Calculated properties

Pb$_5$S$_2$Se$_2$Te (R3m) by GGA-PBEsol -> elastic constant C$_{33}$ 76.32 GPa, elastic constant C$_{44}$ 48.19 GPa, Voigt-Reuss-Hill Poisson ratio ν$_{VRH}$ 0.264, polycrystalline longitudinal sound velocity 3.400 km s⁻¹, aggregate shear-wave velocity V$_S$ 1.926 km s⁻¹, Debye temperature from elastic constants 209.5 K
LiGeSb (P63mc) by GGA-PBEsol -> elastic constant C$_{33}$ 22.17 GPa, elastic constant C$_{44}$ 14.39 GPa, Voigt-Reuss-Hill Poisson ratio ν$_{VRH}$ 0.272, polycrystalline longitudinal sound velocity 3.159 km s⁻¹, aggregate shear-wave velocity V$_S$ 1.768 km s⁻¹, Debye temperature from elastic constants 205.9 K